DFT results

Task: estimate the r2SCAN+rVV10 result for Zr2SnO5 (space group P4/mmm).
Answer: heat of formation -2.9 eV/atom

Q: What does r2SCAN give for ZrSi6 (space group R-3m, #166)?
A: The crystallographic density Dx is 3.21 g/cc, the decomposition energy ΔEd (compound minus competing phases) is 183 meV/atom, the cohesive energy is 4.91 eV/atom and the DOS at the Fermi level is 0.19 per eV per atom.

Q: What does r2SCAN give for ScMnC2 (space group Amm2, #38)?
A: The V/N is 11 Å3/atom.

Q: What does r2SCAN+rVV10 give for Sr2MgHgSn2 (space group P3m1, #156)?
A: The V/N is 29 Å3/atom.

Task: estimate the r2SCAN result for TiGeO4 (space group P21/c).
Answer: heat of formation -2.5 eV/atom

Task: estimate the PBEsol+DMFT at 600 K with a fixed double counting, paramagnetic result for Fe9Sn (space group Cmmm) (double counting: fixed, bands: pbesol, kelvin: 600).
Answer: DMFT spectral gap in the paramagnetic state 0.0 eV, max. long-lived local moment mz (DMFT, PM phase) 2.37 Bohr magnetons and maximum root-mean-square z component of the instantaneous local moment in DMFT 2.62 Bohr magnetons

Q: What does HSE06 give for B8 MnO?
A: The calculated minimum direct band gap is 3.64 eV, the crystallographic density Dx is 5.39 g/cc and the decomposition energy ΔEd (compound minus competing phases) is 132 meV/atom.
Experiment gives MnO (Fm-3m) a density of 5.37 g/cm³ (296 K).

Q: What does r2SCAN+rVV10 give for pyrite PtP2?
A: The heat of formation is -0.8 eV/atom.

Q: What does r2SCAN+rVV10 give for MnCrVS3 (space group P6322)?
A: The crystallographic density Dx is 4.38 g/cc, the decomposition energy ΔEd (compound minus competing phases) is 29 meV/atom and the cohesive energy is 4.66 eV/atom.

Task: estimate the r2SCAN result for CaMnBeP2 (space group P21/m, #11).
Answer: compression modulus 73 GPa

Q: What does r2SCAN give for ScAgC (space group P4/mmm, #123)?
A: The heat of formation is -0.2 eV/atom.

Task: estimate the r2SCAN result for MgNi3Pd4 (space group P4/mmm, #123) (remark: the magnetic order is undecided).
Answer: min(E_non-FM) − EFM 0.0 meV per magnetic atom

Task: estimate the r2SCAN result for Co7P25 (space group R-3, #148).
Answer: total magnetic moment per atom 0.0 μ_B/atom

Q: What does r2SCAN+rVV10 give for Ag3RuCl6 (space group P-31c, #163)?
A: The highest magnetic moment on any atom is 0.72 Bohr magnetons, the μ0M is 0.00 T and the min(E_non-FM) − EFM is -2 meV per magnetic atom.

Task: estimate the r2SCAN result for HoFeC2 (space group Cc, #9).
Answer: V/N 12 Å3/atom

Q: What does PBEsol+DMFT at 600 K with a fixed double counting give for ThFeC (space group P42/mmc, #131) (double counting: fixed, bands: pbesol, kelvin: 600)?
A: The DMFT magnetic-ion character of the band-edge states (lesser of the two edge values, 0 if there is no gap or a broad band defines it) is 0.00 %.